Computed values

| Compound | Symmetry | Case | Functional | Remark | Result |
|---|---|---|---|---|---|
| Y4Fe3Al16 | P4/mmm | - | r²SCAN | - | density 3.88 g/cm³; energy above competing phases 46 meV/atom; cohesive energy 4.21 eV/atom; states at Fermi level 0.32 per eV per atom |
| SrGeSe2 | P21/c | (010) surface | r²SCAN | - | ionization potential 4.4 eV |
| K2RuO4 | Pnma | (101) surface | r²SCAN | perhaps lowered by a distortion | surface energy 0.3 J/m² |
| Ba8La15LuO32 | R-3m | - | HSE | - | volume 20 Å³ per atom |
| KCo2Si2 | I4/mmm | - | r²SCAN | - | density 3.84 g/cm³; energy above competing phases 315 meV/atom; cohesive energy 4.00 eV/atom; states at Fermi level 0.48 per eV per atom |
| Mg40Zn7GeN32 | Imm2 | - | r2SCANh | - | formation energy -0.7 eV per atom |
| TiSe | P-6m2 | - | r²SCAN | - | shear modulus 86 GPa; Young's modulus 209 GPa |
| MgV2O4 | I41/a | - | r2SCAN+U | - | net magnetic moment 0.0 μB per atom |